First-principles data

Calculations on Ga substituting for Si in Cu2HgSiSe4 (space group Pmn21) (1 in 4) with DFT (PBEsol) yield a substitutional energy of -0.19 eV.
With MACE-MPA-0 (machine-learned potential), we obtain for Ge substituting for Si (Ge_Si) (site 1 of 4) in SnSi4C5 (space group Cm, No. 8) (1 out of 12) a substitutional energy of 1.21 eV.
Calculations on Zr substituting for Pd (Zr_Pd) in kotulskite (PdTe) (1 out of 16) with optB88-vdW (remark: doubtful: it includes the strain energy of another functional's geometry) yield a substitutional energy of -0.87 eV.
Calculations on Cd substituting for Al in V2Ir3Al (space group P4/mmm) (1 in 4) with rev-vdW-DF2 (remark: doubtful: it includes the strain energy of another functional's geometry) yield a substitutional energy of 2.86 eV.
With r2SCAN meta-GGA, we obtain for Pt substituting for Au (Pt_Au) in Au3Cu (space group Pm-3m, No. 221) (1 out of 24) a substitutional energy of -0.24 eV.
Calculations on N substituting for O (N_O) (site 8 of 9) in Al2O3 (space group Pm, No. 6) (1 out of 18) with r2SCAN meta-GGA yield a substitutional energy of 5.34 eV.
With r2SCAN meta-GGA, we obtain for Pd substituting for Pt (Pd_Pt) (next to 12 Pt) in MgPt7 (space group Fm-3m, No. 225) (1 out of 28) a substitutional energy of 0.04 eV.
Calculations on In substituting for Mo (next to 1 S, 2 Se and 3 Te) in Mo3S2SeTe3 (space group Cm) (1 in 15) with DFT-LDA (remark: doubtful: it includes the strain energy of another functional's geometry) yield a substitutional energy of 3.90 eV.
With mBEEF, we obtain for Bi substituting for As in LiFeAs2O7 (space group C2) (1 in 6) (remark: doubtful: it includes the strain energy of another functional's geometry) a substitutional energy of 3.50 eV.
Calculations on Sn substituting for Al in Pt3Al (space group P4/mbm) (1 in 8) with BLYP (remark: doubtful: it includes the strain energy of another functional's geometry) yield a substitutional energy of 2.22 eV.
Calculations on Sb substituting for Sn (Sb_Sn) (site 2 of 2) in K3AuSn4 (space group Pmmn, No. 59) (1 out of 16) with rVV10 (remark: doubtful: it includes the strain energy of another functional's geometry) yield a substitutional energy of 0.06 eV.
Calculations on Bi substituting for Si (next to 4 Mo, 1 Si and 4 Ti) in Ti2Mo3Si4 (space group P21/c) (1 in 16) with HSE06 hybrid DFT yield a substitutional energy of 3.44 eV.
With r2SCAN-L, we obtain for Sn substituting for Al (Sn_Al) (7-fold site) in SrCu2Al3 (space group Cmcm, No. 63) (1 out of 12) (remark: doubtful: it includes the strain energy of another functional's geometry) a substitutional energy of 0.36 eV.
With PET-OMat-S (machine-learned potential), we obtain for Si substituting for Al (Si_Al) in Ca2GaAl (space group Cmcm, No. 63) (1 out of 8) a substitutional energy of 0.06 eV.
Calculations on Ge substituting for P in Al3N2P (space group I-4m2) (1 in 9) with DFT-LDA (remark: doubtful: it includes the strain energy of another functional's geometry) yield a substitutional energy of 2.15 eV.
With DFT (PBEsol), we obtain for La substituting for Y (La_Y) in YNi3Zn2 (space group Cmmm, No. 65) (1 out of 6) a substitutional energy of 0.33 eV.
Calculations on C substituting for N (C_N) in anti-ReO3-type Na3N (1 out of 8) with r2SCAN meta-GGA yield a substitutional energy of 3.20 eV.
With r2SCAN+rVV10, we obtain for Cu substituting for Bi (Cu_Bi) (7-fold site) in beta-BiNbO4 (1 out of 4) a substitutional energy of 3.06 eV.
With SOGGA, we obtain for Sn substituting for Bi in CsKPb2Bi2 (space group Cm) (1 in 12) (remark: doubtful: it includes the strain energy of another functional's geometry) a substitutional energy of 0.10 eV.
With r2SCAN meta-GGA, we obtain for Ag substituting for Pd (Ag_Pd) (7-fold site) in Sr3PtPd8 (space group C2/m, No. 12) (1 out of 24) a substitutional energy of 0.30 eV.
Calculations on Ta substituting for Fe (Ta_Fe) (12-fold site) in Fe3Al2Si3 (space group P-1, No. 2) (1 out of 12) with r2SCAN+rVV10 (remark: doubtful) yield a substitutional energy of 2.87 eV.
Calculations on Sb substituting for Se (Sb_Se) (3-fold site) in V2Se3 (space group P21/m, No. 11) (1 out of 18) with r2SCAN meta-GGA yield a substitutional energy of 1.96 eV.
Calculations on Cl substituting for S (Cl_S) in ZrS (space group P4/nmm, No. 129) (1 out of 16) with SevenNet-l3i5 (machine-learned potential) yield a substitutional energy of 0.84 eV.
Calculations on Br substituting for S (Br_S) (site 2 of 2) in MgCd2S3 (space group Immm, No. 71) (1 out of 15) with HSE06 hybrid DFT yield a substitutional energy of 0.53 eV.
Calculations on Ce substituting for Y (Ce_Y) (site 1 of 2) in cubic Y2O3 (space group Ia-3, No. 206) (1 out of 16) with optPBE-vdW (remark: doubtful: it includes the strain energy of another functional's geometry) yield a substitutional energy of 0.89 eV.
With DFT (PBEsol), we obtain for Al substituting for Mn (Al_Mn) in B2 NiMn (1 out of 16) a substitutional energy of -1.54 eV.
Calculations on Al substituting for Sn in YScPd4Sn2 (space group R-3m) (1 in 8) with SCAN+rVV10 (remark: doubtful: it includes the strain energy of another functional's geometry) yield a substitutional energy of -0.51 eV.
With r2SCAN meta-GGA, we obtain for Br substituting for O (Br_O) (site 1 of 4) in LiYbW2O8 (space group P2/c, No. 13) (1 out of 32) (remark: doubtful: it includes the strain energy of another functional's geometry) a substitutional energy of 5.52 eV.
With HSE06 hybrid DFT, we obtain for Br substituting for Te (Br_Te) (site 6 of 7) in CdHg6Te7 (space group Cm, No. 8) (1 out of 21) (remark: doubtful) a substitutional energy of 0.09 eV.
Calculations on Ag substituting for Cu (Ag_Cu) (site 2 of 3) in TiCu3Zn4 (space group P4/mmm, No. 123) (1 out of 12) with BEEF-vdW (remark: doubtful: it includes the strain energy of another functional's geometry) yield a substitutional energy of 0.33 eV.
Calculations on Pt substituting for Au (next to 10 Au and 2 Cr) in CrAu8 (space group I4/mmm) (1 in 24) with PET-OMat-S (machine-learned potential) yield a substitutional energy of -0.10 eV.
With r2SCAN meta-GGA, we obtain for Co substituting for Ir (site 2 of 3) in La2Ir5B4 (space group Fmmm) (1 in 15) a substitutional energy of 0.88 eV.